Computed values

Task: estimate the HISS result for N on O's site near the interface of amorphous SiO2 on amorphous InGaZnO4 (0.8 Å into the amorphous InGaZnO4 from interface 1, at a site bonded to 1 Ga + 1 In + 1 Si) (remark: one site in one model; a metastable level in HSE06; the glass itself may hold the carrier; includes a wider rearrangement of the stack; not converged with the cell's size; the same calculation in HSE06 missed its lab check).
Answer: thermodynamic transition level ε(+3/+2) relative to the valence band maximum of amorphous InGaZnO4 2.95 eV and thermodynamic transition level ε(+2/+1) relative to the valence band maximum of amorphous InGaZnO4 2.58 eV